First-principles data

The band of the Si-O stretch of O bonded to Hf and Si (mixed with the Hf-O stretch of O bonded to Hf and Si; one mode per cell) at the reacting site after the step O-HfCl3* + H2O → O-HfCl2(OH)* + HCl (earlier: HfCl4 binds at O-H and loses Cl as HCl) on α-cristobalite SiO₂(101) with a single-silanol density of 4.9 nm⁻² (cell area 1.6 nm²) was studied in rev-vdW-DF2 (remark: such values missed their lab check in r2SCAN+rVV10; the product may have lower forms), where its harmonic wavenumber equals 983 cm-1.
Within PBEsol at r2SCAN's lattice, a complex of a substitutional Te impurity and interstitial N in silicon (charge +1, Cs symmetry, local vibrational mode: the 2nd highest of 3) is found to have a harmonic wavenumber (64-site cell, one k-point) of 681 cm-1.